Computed values

Formula & Space group & System & Theory & Calculated band gap [eV] \\
\hline
Zr3Si5C8 & P3m1 & - & DFT-HSE06 & 0.76 \\
Ta3TiW2Pt2 & I4mm, no. 107 & - & DFT-HSE06 & 0.00 \\
In2HfCl6 & P-3m1 & - & DD-RSH-CAM & 4.54 \\
KHf2PbO6 & C2/c, no. 15 & - & DFT-r2SCAN & 0.00 \\
Hg4Zn2S3Te3 & P3m1, no. 156 & at 3 GPa & SOGGA & 0.00 \\
Hf3Ta2N5 & C2/m, no. 12 & +3.6% biaxial strain in the (001) plane, other dimensions held & DFT-r2SCAN & 0.00 \\
MnSbS2Br & C2/m, no. 12 & - & HSEsol & 1.87 \\
MoNO5 & C2/c, no. 15 & at 4 GPa & DFT-r2SCAN & 0.00 \\